## tetragonal titanium orthosilicate (TiSiO4) (P-421m)
PBE results
directionally averaged hole effective mass (harmonic mean): 1.963 m₀

## tetragonal SnSiGe2 (P-4m2)
PBEsol results
GH: 40.55 GPa
E_VRH: 100.3 GPa
second-order elastic constant C11: 121.9 GPa
second-order elastic constant C12: 25.92 GPa
second-order elastic constant C13: 43.26 GPa
second-order elastic constant C33: 104.3 GPa